At the sX-LDA level, a (010) film of SrTa2O6 (about 8 Å thick (on the ordered crystal's own axes), with Sb for the outermost Ta) shows a theoretical band gap of 3.95 eV.